DFT results

Formula	Space group	System	Theory	Remark	Result
hexagonal Ti2AlC	P63/mmc, #194	one He atom captured by the Ti monovacancy, He coordinated by 3 Ti, one Al displaced from its lattice site onto the Ti sublattice	r2SCAN	-	q_Bader(He) -0.09 e; volume of the He atom's Bader basin 6.9 Å^3
GeSe2 in the amorphous state	-	one He atom, at one cell's bottleneck, in a ring of 10 Ge and 10 Se atoms, centred 2.5 Å from the nearest atom of the undisturbed glass, closest contact He to Se 2.70 Å, at the transition state	r2SCAN+rVV10	a learned potential made the glass	Bader effective charge of helium -0.03 e; largest atomic displacement u_max (glass atoms only) 0.26 angstrom; strain energy stored in the glass 0.06 eV
Y2O3 in the amorphous state	-	one He atom, at rest in the lowest-energy site of one cell, centered 2.35 Å from the nearest atom of the pristine glass, shortest contact He–Y 2.45 Å	r2SCAN+rVV10	a learned potential made the glass	Bader effective charge of helium -0.04 e; largest atomic displacement u_max (glass atoms only) 0.15 angstrom; strain energy stored in the glass 0.03 eV
TiAl	P4/mmm	He migration by the interstitial mechanism, at the highest saddle for diffusion in three dimensions, He next to 1 Ti and 2 Al	r2SCAN	run without spin, though r2SCAN would give the crystal moments	q_Bader(He) -0.22 e; volume of the He atom's Bader basin 4.6 Å^3